Computed values

Formula  Space group  System  Method  Remark  Result  measured
Ni₃Pt₃RuMn  P4mm  under biaxial strain of +3% in the (001) plane, other dimensions fixed  DFT (PBE)  -  average DOS within approximately ±0.2 eV of the Fermi level 1.107 states/eV per atom; spin polarization ratio near the Fermi energy -17.27 %; maximum local spin moment 3.745 μB; total energy per atom referenced to zero strain 29.70 meV per atom; average in-plane stress (σxx + σyy)/2 (tensile > 0) 11.02 GPa  -
CaS₃  Pmm2  at a pressure of 1 GPa  LAK  doubtful  average DOS within approximately ±0.2 eV of the Fermi level 0.148 states/eV per atom  -
InAg  P4mm  initialized in the P4mm phase  DFT (PBE)  doubtful  average DOS within approximately ±0.2 eV of the Fermi level 0.359 states/eV per atom  -
ZnEuSi  Immm  +0.8% isotropic strain within the (100) plane  DFT (PBEsol)  -  average DOS within approximately ±0.2 eV of the Fermi level 1.736 states/eV per atom; spin polarization ratio near the Fermi energy 90.74 %; maximum local spin moment 6.504 μB  -
SnPdAg₂  Pm  +1% isotropic strain within the (001) plane  DFT (PBEsol)  -  average DOS within approximately ±0.2 eV of the Fermi level 0.401 states/eV per atom  -
tetragonal FeCo  -  at a pressure of 7.5 GPa  DFT (r2SCAN)  -  average DOS within approximately ±0.2 eV of the Fermi level 0.370 states/eV per atom; spin polarization ratio near the Fermi energy -26.68 %; maximum local spin moment 3.036 μB  FeCo (Pm-3m) at ambient pressure: ordered moment = 2.9 μB (for Fe, ordered alloy, neutron diffraction and magnetometer)
NbTe2  -  sheet  WC  -  average DOS within approximately ±0.2 eV of the Fermi level 0.720 states/eV per atom  -
NiCo₄Rh  P3m1  +0.75% axial strain in the [11̄00] direction  DFT (PBEsol)  -  average DOS within approximately ±0.2 eV of the Fermi level 1.266 states/eV per atom; spin polarization ratio near the Fermi energy -46.40 %; maximum local spin moment 1.716 μB; total energy per atom referenced to zero strain 0.582 meV per atom; uniaxial tensile stress (negative in compression) 2.317 GPa  -
V₂O₅  I4/mmm  at a pressure of 16 GPa  DFT (PBE)  -  average DOS within approximately ±0.2 eV of the Fermi level 0.263 states/eV per atom  -
AuCs₂Br₄  I4/mmm  -  DFT (PBEsol)  -  average DOS within approximately ±0.2 eV of the Fermi level 0.344 states/eV per atom  -
Sn  Pm-3m  -  WC  -  average DOS within approximately ±0.2 eV of the Fermi level 0.554 states/eV per atom; mean carrier speed at the Fermi energy 13.37 10⁵ m/s  -
RuHf₃N₄  R3̄m  cell parameters taken from Hf₃NbN₄  vdW-DF-cx  -  average DOS within approximately ±0.2 eV of the Fermi level 0.214 states/eV per atom  -
1T-WS₂  P3̄m1  -  GFN1-xTB (tight binding)  -  average DOS within approximately ±0.2 eV of the Fermi level 0.378 states/eV per atom; mean carrier speed at the Fermi energy 4.399 10⁵ m/s; energy per atom referenced to the R3̄m structure -3.08 meV per atom  -
AlAgLi₂  F4̄3m  -  SCAN  -  average DOS within approximately ±0.2 eV of the Fermi level 0.302 states/eV per atom; mean carrier speed at the Fermi energy 10.51 10⁵ m/s  -
Cu₂AuTi  P4/mmm  under biaxial strain of -3% in the (001) plane, other dimensions fixed  DFT (PBEsol)  -  average DOS within approximately ±0.2 eV of the Fermi level 0.776 states/eV per atom; spin polarization ratio near the Fermi energy 20.40 %; maximum local spin moment 0.313 μB; total energy per atom referenced to zero strain 29.27 meV per atom; average in-plane stress (σxx + σyy)/2 (tensile > 0) -11.65 GPa  -
CsCl-type TiRu  -  -  WC  -  average DOS within approximately ±0.2 eV of the Fermi level 0.254 states/eV per atom; mean carrier speed at the Fermi energy 7.477 10⁵ m/s  -
Co5Ge2Si3  C2/m  -  DFT (r2SCAN)  doubtful: it relaxed to a cell whose proportions differ from the given one's by over 8%  average DOS within approximately ±0.2 eV of the Fermi level 0.210 states/eV per atom; spin polarization ratio near the Fermi energy 15.32 %; maximum local spin moment 0.987 μB  -
Sn₂Mn  I4/mcm  -1% axial strain in the [100] direction  DFT (PBE)  -  average DOS within approximately ±0.2 eV of the Fermi level 0.548 states/eV per atom; spin polarization ratio near the Fermi energy -27.10 %; maximum local spin moment 2.321 μB; total energy per atom referenced to zero strain 1.029 meV per atom; uniaxial tensile stress (negative in compression) -1.523 GPa  unstrained Sn2Mn (CuAl2 (C16) type, I4/mcm): ordered moment = 2.36 μB (for Mn, 77 K, neutron diffraction)
ZrCrN2  R-3m  at 6 GPa  BLYP  -  average DOS within approximately ±0.2 eV of the Fermi level 0.252 states/eV per atom; mean carrier speed at the Fermi energy 5.888 10⁵ m/s; spin polarization ratio near the Fermi energy -69.87 %; maximum local spin moment 2.247 μB  -
TiWSSe₃  P3m1  -1.5% isotropic strain within the (0001) plane  r²SCAN+rVV10  -  average DOS within approximately ±0.2 eV of the Fermi level 0.138 states/eV per atom  -
MoWN  Imma  shear strain of +4.5% between the [100] and [001] directions  DFT (r2SCAN)  -  average DOS within approximately ±0.2 eV of the Fermi level 0.482 states/eV per atom  -
Fe₅Sc  P6/mmm  -  DFT (PBE)  -  average DOS within approximately ±0.2 eV of the Fermi level 0.907 states/eV per atom; spin polarization ratio near the Fermi energy 13.70 %; maximum local spin moment 1.999 μB  -
L12 Cu₃Au  -  -  DFT (PBE)  -  average DOS within approximately ±0.2 eV of the Fermi level 0.296 states/eV per atom  -
Ru₃Nb₂Ta  P4/mmm  -1.2% isotropic strain within the (100) plane  PW91  -  average DOS within approximately ±0.2 eV of the Fermi level 1.032 states/eV per atom  -
In₄Au  Ccce  +1% isotropic strain within the (010) plane  DFT (PBEsol)  -  average DOS within approximately ±0.2 eV of the Fermi level 0.379 states/eV per atom; average in-plane stress (σxx + σyy)/2 (tensile > 0) 0.792 GPa  -
WTiS3Se  P3m1  at 6 GPa  rev-vdW-DF2  -  average DOS within approximately ±0.2 eV of the Fermi level 0.290 states/eV per atom  -
LaCu2Si2  I4/mmm  -  DFT (PBE)  -  average DOS within approximately ±0.2 eV of the Fermi level 0.286 states/eV per atom  -
Ti3Pt3GeSi2  P-6  on the lattice of Ti3Co3GeSi2  BLYP  -  average DOS within approximately ±0.2 eV of the Fermi level 0.557 states/eV per atom  -
Ni₂CoSi₆  Immm  at a pressure of 10 GPa  DFT (LDA)  -  average DOS within approximately ±0.2 eV of the Fermi level 0.128 states/eV per atom  -
CoFe₃B₄  Pm  +1% axial strain in the [001] direction  DFT (r2SCAN)  -  average DOS within approximately ±0.2 eV of the Fermi level 0.573 states/eV per atom; spin polarization ratio near the Fermi energy -29.35 %; maximum local spin moment 2.096 μB; total energy per atom referenced to zero strain 0.691 meV per atom; uniaxial tensile stress (negative in compression) 2.953 GPa  -
L12 Ni₃Ge  -  at a pressure of 8 GPa  DFT (PBEsol)  doubtful  average DOS within approximately ±0.2 eV of the Fermi level 0.457 states/eV per atom  -
P4S3Se3  Cm  -2.4% biaxial strain in the (001) plane  PBE+D3(BJ)  doubtful  average DOS within approximately ±0.2 eV of the Fermi level 0.072 states/eV per atom  -